DFT results

compound  system  theory  remark  ¹⁷O isotropic hfcc [MHz]  smallest-magnitude ¹⁷O A-tensor principal component [MHz]  intermediate-magnitude principal component of the oxygen-17 hyperfine interaction [MHz]  principal value of A(¹⁷O) with the largest magnitude [MHz]
amorphous InGaZnO4 (cooled at 270 K/ps)  O atom (neighbours Ga at 1.82 Å (which has 3 O), Ga at 1.89 Å (4 O), In at 2.11 Å (6 O); 2.33 Å from the defect) at an O vacancy (charge +1; the missing O was bonded to 1 In, 1 Ga and 2 Zn; nearest metals Ga at 1.8 Å, Zn at 2.1 Å, In at 2.3 Å, Zn at 2.7 Å and Ga at 3.5 Å)  r2SCAN  not checked against measurements; a learned potential made the glass; it may ionize in a larger cell; this form is never the stable one in HSE06  -64.2  -57.1  -57.6  -78.0